DFT results

Task: estimate the HSE result for Y_Al in ordered In0.125Al0.875N (Cm, no. 8) (ordered-alloy cell, site 2a, N coordination number 4, mean interatomic distance to these N atoms 1.91 Å) (remark: this charge state isn't settled).
Answer: nearest-neighbour distance dNN of Y (neighbour: N), charge 0 2.16 Å and off-centre displacement of the Y atom at charge 0 0.04 Å

Q: What does r²SCAN give for Y on Al's site in Al7BN8 (Cm) (an ordered alloy, on the 4b site with 4 N neighbours at a mean 1.90 Å)?
A: The nearest-neighbour distance dNN of Y (neighbour: N), charge -1 is 2.18 Å, the off-centre displacement of the Y atom at charge -1 is 0.12 Å, the nearest-neighbour distance dNN of Y (neighbour: N), charge -2 is 2.18 Å and the off-centre displacement of the Y atom at charge -2 is 0.12 Å.

Q: What does HSE give for Y_Si in beta-Si3N4 (P6_3/m, no. 176) (remark: this charge state isn't settled)?
A: The nearest-neighbour distance dNN of Y (neighbour: N), charge +1 is 2.19 Å, the off-centre displacement of the Y atom at charge +1 is 2.11 Å, the nearest-neighbour distance dNN of Y (neighbour: N), charge 0 is 2.17 Å, the off-centre displacement of the Y atom at charge 0 is 2.10 Å, the nearest-neighbour distance dNN of Y (neighbour: N), charge -1 is 2.09 Å and the off-centre displacement of the Y atom at charge -1 is 0.19 Å.

Q: What does HSE give for Y on Ga's site in GaAl7N8 (Cm) (an ordered alloy) (remark: this charge state isn't settled)?
A: The nearest-neighbour distance dNN of Y (neighbour: N), charge 0 is 2.14 Å and the off-centre displacement of the Y atom at charge 0 is 0.06 Å.